{"compound": "the gas-phase dissociation FeBr2⁺ → FeBr⁺ + Br", "method": "ωB97M-V//ωB97X-D3(BJ)", "remark": "not checked against measurements", "energy change on dissociation at 0 K [eV]": 1.80}